crystal; symmetry; system; method; remark; result
dissociative ionization of gaseous Ag(PF3) to Ag + PF3⁺ + 2 e⁻ by electron impact; -; -; CCSD(T)//ωB97X-D3(BJ); not checked against measurements; 0 K thermochemical limit for the reaction 11.38 eV
gas-phase dipolar dissociation e⁻ + IrCl(CO)2 → IrCl(CO)⁻ + CO⁺ + e⁻; -; -; r2SCAN-D4//ωB97X-D3(BJ); not checked against measurements; 0 K thermochemical limit for the reaction 13.49 eV
zinc-blende GeSi; F-43m; Ge-site Ga (Ga_Ge); DD-RSH-CAM; this method missed its lab check; "highest stable charge state 0.00 e; minimum stable charge q_min -1 e"
zinc-blende InP; -; interstitial H atom (H_i), most favourable atomic arrangement for each defect charge; r²SCAN; one charge would lose its carrier to a band; "E(+/-) - E_VBM 1.03 eV; pressure coefficient of ε(+1/-1) − E_V -42 meV/GPa; ∂(E_CBM − ε(+1/-1))/∂P 127 meV/GPa"
amorphous GeO2; -; reaction Ge-O + H2O → Ge-OH + H-O of one molecule with one Ge-O bond, at one 1.76 Å bond picked as typical, with the attacked Ge bonded to 4 O, and the leaving O to 2 Ge at an angle of 126° to the bond; transition-state theory on r2SCAN+rVV10; "not checked against measurements; a learned potential made the glass; other bonds change too; the highest of 2 saddles; no tunnelling or back reaction"; "log10 of the number of reactions per bond per second at 400 °C when equilibrated with the gas at 1 bar -0.5; log10 of the number of reactions per bond per second at 900 °C when equilibrated with the gas at 1 bar 1.9"
a regular Al-O bond near the interface of amorphous Al2O3 on amorphous InGaZn4O7; -; 0.9 Å into the amorphous Al2O3 from interface 1, total charge 0, reaction: Al-O + H2 → Al-H + H-O; r²SCAN; "one path at one site in one model; the reactants have a lower arrangement; only H's modes are counted, with one too many at the saddle; not checked against measurements"; "zero-point energy correction to the forward activation energy, with hydrogen -0.017 eV; ΔE_ZPE‡ (forward, D) -0.012 eV; zero-point correction to the reverse barrier with hydrogen -0.077 eV; ZPE(transition state) − ZPE(final state) for deuterium -0.055 eV; ΔE_ZPE (reaction, H) 0.060 eV; ZPE correction to the reaction energy (D) 0.042 eV"
polar orthorhombic (space group No. 29, Pca2_1) ZrO2 containing Mo on 12.5% of cation sites and compensating cation-site vacancies on 6.25% of cation sites; -; stress-free, Zr26Mo4O64 SQS supercell, one configuration; PBEsol; not checked against measurements; computed electronic band gap (counting any defect levels) 2.31 eV
Ca-doped m-HfO2 (P21/c), 6.25 cat% Ca, with 3.12% compensating O vacancies; -; in-plane lattice fixed to the polar phase's (001) plane at 0% biaxial strain, most stable orientation of this phase, one Hf30Ca2O62 special quasirandom structure; r²SCAN; not checked against measurements; "smallest pseudocubic lattice constant 5.034 Å; length of the middle pseudocubic axis 5.257 Å; pseudocubic long-axis length 5.306 Å"
an isolated pair of neutral Sr atoms; -; lowest electronic state found, relative to the separate atoms; scalar-relativistic Hartree-Fock; not checked against measurements; "E_int at R = 2.2 Å 6.671 eV; E_int at R = 2.4 Å 4.467 eV; E_int at R = 2.6 Å 3.182 eV; E_int at R = 2.8 Å 2.225 eV; E_int at R = 3 Å 1.533 eV; E_int at R = 3.25 Å 0.949 eV"
TaSi2; P6422; (10-11) surface, outer planes as cut: Ta/TaSi/Si/Si at depths of 0.0/0.6/1.1/1.7 Å; r2SCAN+rVV10//rev-vdW-DF2; not checked against measurements; surface energy per unit area (at mid-range chemical potentials) 3.31 J/m2
free-standing ZrO2 slab (parent phase: monoclinic P21/c, orientation: (101), cation layers: 5); -; unpassivated; HSE06 on r2SCAN+rVV10 geometries; "not checked against measurements; the k-mesh can miss a band edge"; "E_vac − E_VBM averaged over both surfaces 7.31 eV; mean of the top- and bottom-surface EAs 1.75 eV; computed electronic band gap (counting any surface states) 5.55 eV"
H_i in a-In-Ga-O (In:Ga = 1:2); -; sample #1, 180 atoms; DD-PBE0; "a learned potential made the glass; not checked against measurements"; "energy below the CB edge at which the formation energies of the most stable +1 site and the most stable -1 site cross (hydride only for charge -1) -0.23 eV; depth of the thermodynamic transition level ε(+1/-1) below the CBM, using the most stable site for each charge 0.12 eV"
O vacancy with added H near the amorphous SiO2/amorphous InGaZnO4 interface (model 2); -; z = 3.4 Å into amorphous InGaZnO4, with z = 0 at interface 2; r²SCAN; "one site in one model; the passivant doesn't stay bonded at the defect; includes a wider rearrangement of the stack; not checked against measurements"; H dissociation energy to interstitial H 5.0 Å into a-InGaZnO4, E_F at the CBM of a-InGaZnO4 0.52 eV
NH2/NH-terminated amorphous Si3N4 (4.3 NH2/nm², 4.3 NH/nm²); -; GeH4 adsorbed, lateral cell area: 1.16 nm²; ωB97M-V//r2SCAN+rVV10; "not checked against measurements; one patch of a glass that a learned potential made; the slab has a lower form"; adsorption energy for molecular (undissociated) adsorption, negative if favorable -0.39 eV
HfO2 (polar orthorhombic, No. 29) doped with Si and Ti on 3.12% and 3.12% of the cation sites respectively; -; stress-free, Hf30SiTiO64 SQS supercell, one configuration; r2SCAN+rVV10; -; "cell volume normalised by the number of cation sites 32.94 Å3; d_polar, anion average, referenced to fluorite sites 0.252 Å"
amorphous phase of AlN; -; reaction Al-N + NH3 → Al-NH2 + H-N of one molecule with one Al-N bond, at one 1.84 Å bond picked as typical, with the attacked Al bonded to 4 N, and the leaving N to 4 Al at angles of 85°, 126° and 129° to the bond, at the transition state; r2SCAN+rVV10; "a learned potential made the glass; other bonds change too; the attacked bond doesn't fully break"; "wavenumber of the imaginary mode with the remaining glass immobilised 1206 cm⁻¹; interatomic distance from the attacked Al center to the leaving-group N 1.92 Å; Al–N_mol distance at the attacked Al 2.35 Å; N–H distance (N from the molecule, H the transferred atom) 1.33 Å; r(leaving N···transferred H) 1.32 Å"